hydroxyl-covered (0001) face of alpha-Al$_2$O$_3$ bearing 15.3 bridged OH groups per square nanometre, C atom (in a molecule with no bond to the surface; bonded to H and 2 N; C-N 1.33 to 1.35 Å) of intact adsorbed 1,2,4-triazole, coverage 0.73 per nm² by PBEsol ΔSCF on r²SCAN+rVV10 geometries → C 1s core-level binding energy (CLBE, from the surface's pre-adsorption vacuum level, aligned to one measured peak) 290.84 eV
(11$\bar{2}$5) twin grain boundary in WC by LAK + Landauer transport (remark: the same calculation in r2SCAN missed its lab check on pure metals' clean boundaries) → area-specific resistance 7.23 fΩ m², mean probability of electron backscattering at the interface 59.2 %, Landauer conductance per unit cross-sectional area 0.08192 ×10¹⁵ S/m²
cubic yttria [Ia$\bar{3}$, #206], silicon–vacancy defect pair (Si$_{\mathrm{Y}}$–Vac$_{\mathrm{O}}$), charge +1, C1 symmetry, local vibrational mode: the 3rd highest of 3, mainly a stretch of O-Si by r2SCAN (remark: its lab check passed, but had no case like this; may lie within the host's longitudinal optical band) → Δω$_{harm}$ (²⁸Si→³⁰Si at defect Si) -3.1 cm^-1
4H-silicon carbide, carbon–carbon defect pair (C$_{\mathrm{Si}}$–C$_{\mathrm{Si}}$), 4H polytype, charge +1, C1 symmetry, local vibrational mode: the 5th highest of 5, in a phonon gap by r2SCAN → modal kinetic energy fraction (one C at 1.68 Å from the defect C) 0.38, modal kinetic energy fraction (one C at 1.69 Å from the defect C) 0.22, mode kinetic-energy fraction on the defect's C with the larger nearest C-C separation 0.14
AlN(10-10), with one NH2 on each top Al and one H on each top N, C atom (bonded to 3 H and Al; C-Al 1.95 Å) of intact adsorbed AlMe2Cl, coverage 1.08 per nm² by PBEsol ΔSCF on r²SCAN+rVV10 geometries (remark: not checked against measurements) → shift in C 1s binding energy from that of C bonded to 3 H and Al in gas-phase dimethylaluminum chloride (DMAC) -2.53 eV
deprotonation of [As(C$_3$H$_3$O$_4$)(OH)$_2$] to [As(C$_3$H$_2$O$_4$)(OH)$_2$]⁻ and H⁺ in aqueous solution, ligand, in any protonation state: malonate by r²SCAN-D4/SMD//B3LYP-D4 with no outer waters and a literature proton hydration energy (remark: the same calculation in ωB97M-V/SMD missed its lab check; the method's mean absolute error on like measurements is 4.0 log units) → acid dissociation exponent at 25 °C 6.6
cubic niobium [Im$\bar{3}$m, #229], (110) cleavage with H occupying interstitial sites on the fracture plane, 3.24 H per nm² or 1 per 4 primitive cells of the plane, neutral cell, cut between atomic planes 2.34 Å apart by r2SCAN → ideal work of separation (rigid, fully separated) 4.457 J m⁻²
amorphous Ga-Zn oxide (Ga:Zn = 1:5), O atom (bonded to 4 Zn; 3.38 Å from the defect) at an O vacancy holding one H (charge +1; as H on metal; the missing O was bonded to 5 Zn; nearest metals Zn at 2.1 Å, Zn at 2.1 Å, Zn at 2.4 Å, Zn at 2.4 Å and Zn at 2.8 Å) by HSE06 on r²SCAN geometries (remark: such values missed their lab check; a learned potential made the glass) → NQCC C_Q for ¹⁷O 2.06 MHz
RuTi [Pm-3m], Cd migration by the vacancy mechanism, on Ti's site, paired with a vacancy of Ti, rich limits set by the pure elements or spontaneous vacancies, ignoring other compounds by optB86b-vdW on r²SCAN geometries (remark: the same calculation in r2SCAN missed its lab check; may not be converged with the cell's size; an upper bound; diffusion in real samples may be far faster) → activation energy of diffusion with equilibrium vacancies, Ru-rich 4.76 eV, activation energy of diffusion with equilibrium vacancies, Ti-rich 6.28 eV
(0001)-oriented β-Si$_3$N$_4$ capped with Cl and NH at respective areal densities of 6.0 and 6.0 per nm², etch step (*N)SiCl3 + HF(g) → *NH + SiCl3F(g) (HF breaking the last Si-N back bond; once the site has reacted with 2 HCl), 1.50 nm² cell by transition-state theory on HSE06-D3(BJ)//r²SCAN+rVV10 with a ωB97M-V cluster correction (remark: r2SCAN+rVV10 missed its lab check on barriers; a higher saddle may lie on the way; includes the strain of a crowded layer) → log base 10 of the number of barrier crossings per second per open site from the gas at 25 °C and 1 Torr -9.5, log base 10 of the number of barrier crossings per second per open site from the gas at 250 °C and 1 Torr -4.5, log base 10 of the number of barrier crossings per second per open site from the gas at 600 °C and 1 Torr -1.8, common logarithm of the rate coefficient in s⁻¹ for crossing the barrier from the adsorbed state at 25 °C -2.6, common logarithm of the rate coefficient in s⁻¹ for crossing the barrier from the adsorbed state at 250 °C 3.6
a-ZrO$_2$/a-SiO$_2$ stack, O atom (bonded to 1 H at 0.97 Å and 3 Zr at 2.16 to 2.37 Å; bonded to the added H; 4.5 Å into the amorphous ZrO2 from the interface) at interstitial H (charge +1; 4.6 Å into the amorphous ZrO2 from the interface) in a stack by HSE06 ΔSCF (remark: atoms' shifts narrowly missed their lab check; one small model of the interface) → ΔBE(O 1s) vs. the interior mean of defect-free amorphous ZrO$_2$ 1.93 eV
cubic titanium carbide [Fm$\bar{3}$m, #225], tantalum impurity atoms dissolved, rich limits set by the pure elements or spontaneous vacancies, ignoring other compounds by r2SCAN (remark: not checked against measurements; this route is in doubt) → activation energy for interstitial diffusion at equilibrium under Ti-rich conditions, referenced to the most stable site 12.36 eV, activation energy for interstitial diffusion at equilibrium under C-rich conditions, referenced to the most stable site 13.16 eV
amorphous ZrF4, reaction Zr* + F* + Ga(NMe2)3(g) → Zr(NMe2)* + GaF(NMe2)2(g) at a top Zr atom (originally bonded to 6 F), 1.39 nm² cell by HSE06-D3(BJ)//r²SCAN+rVV10 (remark: not checked against measurements; one site of one small amorphous model) → ΔE of ligand uptake -0.03 eV
wurtzite GaN [P63mc], Fe on Ga's site next to Ge on Ga's site, charge 0, spin 2, about C1 symmetry, nucleus: Ga with 4 N at 1.90 to 2.00 Å, 3.17 Å from the atom with the most spin by r²SCAN on HSE06 geometries → Voronoi atomic spin population ρ 0.009 electrons
ZB ZnS(110) at a coverage of 1 H$_2$S per top-layer Zn (2/3 as H$_2$S*, 1/3 as SH* + H*), band of the wag of SH2 bonded to Zn (mixed with the rock of SH2 bonded to Zn; the lower in wavenumber of 2 such; 2 modes per cell) at the reacting site before the step S-H* + HfCl4 → S-HfCl3* + HCl, 1.2 nm² cell by r²SCAN+rVV10 → relative contribution of the named vibration to the band 78 %
gaseous Sn(NHMe)(NEtMe), name: (ethylmethylamido)(methylamido)tin by CCSD(T)//ωB97X-D3(BJ) (remark: not checked against measurements) → vertical ionization energy 7.69 eV, adiabatic ionization energy (AIE) 7.26 eV, adiabatic EA 0.28 eV, vertical detachment energy of the anion 0.67 eV
monoclinic zirconium dioxide, chlorine–gallium defect pair (Cl$_{\mathrm{O}}$–Ga$_{\mathrm{Zr}}$), charge +1, spin 1/2, on the O site with 3 Zr at a mean 2.09 Å, about C1 symmetry, nucleus: O with 3 Zr at 2.10 to 2.18 Å and 1 O at 2.26 Å, 2.26 Å from the atom with the most spin by r²SCAN on HSE06 geometries (remark: this charge is never the stable one) → ¹⁷O quadrupolar coupling constant C$_Q$ -4.69 MHz, Voronoi atomic spin population ρ 0.317 electrons
RuO$_4$ on alpha-cristobalite SiO$_2$(101) bearing 4.9 surface F per nm², coverage 0.61 per nm², intact by RPBE-D3//r²SCAN+rVV10 (remark: not checked against measurements) → energy of adsorption, negative when adsorption is favorable -0.35 eV
interstitial O near the interface of amorphous HfO2 on amorphous InGaZn4O7, 5.1 Å into the amorphous InGaZn4O7 from interface 2, bonded to 2 Ga + 2 Zn at charge 0, bonded to 2 Ga + 2 Zn at charge -2, Fermi level at the VBM of amorphous InGaZn4O7, against O2 molecules by HISS (remark: one site in one model; the defect moves or rebonds away from this site; not checked against measurements) → E$_{form}$(q = 0) 0.82 eV, E$_{form}$(q = -1) 3.49 eV, E$_{form}$(q = -2) 5.38 eV
rhombohedral perovskite LAO, strontium–hydrogen defect pair (Sr$_{\mathrm{La}}$–H$_{\mathrm{i}}$), in its lowest form at each charge by HSEsol (remark: the pair may not be bound; not checked against measurements) → (−2/0) level relative to the valence band maximum 4.54 eV
bare rutile SnO2(110), ordered monolayer of the thiol C6HF5S (R-SH → RS* + H*, R = pentafluorophenyl, H* on a surface anion), 1.86 molecules per nm², 2 per cell by optB88-vdW on rev-vdW-DF2 geometries (remark: not checked against measurements; sensitive to the slab's thickness) → energy of reaction per attached molecule starting from the unfunctionalised substrate and the gas (negative if downhill) -2.59 eV
V_Si near the interface in SiO$_2$/4H-SiC model 4, with SiO$_2$ on both polar faces, 6.4 Å into the 4H-SiC from interface 2, the C face, (000-1), of 4H-SiC against SiO2, at a site bonded to 4 C, Fermi level at the VBM of 4H-SiC, against Si by HSE06 (remark: one site in one model; not checked against measurements) → E$_{form}$(q = -1) 9.48 eV, E$_{form}$(q = -2) 11.93 eV, E$_{form}$(q = -3) 14.74 eV, E$_{form}$(q = -4) 18.02 eV
a-InGaO (In:Ga = 1:2), Ga atom (bonded to 5 O; 2.49 Å from the defect) at interstitial H (charge +1; as a hydroxyl; nearest metals Ga at 2.5 Å, In at 2.6 Å, Ga at 2.6 Å, In at 2.7 Å and In at 2.9 Å) by LAK on r²SCAN geometries (remark: such values missed their lab check; a learned potential made the glass) → ⁷¹Ga NMR quadrupolar coupling parameter C_Q -13.9 MHz
gas-phase protolysis YCp3 + HCOOH → Y(HCOO)Cp2 + CpH by ωB97X-D3(BJ) → ΔS$_r$(T = 298 K, P = 1 bar) 31.4 J/(mol K), ΔZPE of reaction -4.9 kJ/mol